First-principles data

BaReN3 in Cmcm; HSE; average volume per atom: 16 Å^3/atom
Ga3BP3Sb in No. 38; r²SCAN; lowest zone-center optical phonon frequency (negative if imaginary): 80.92 cm-1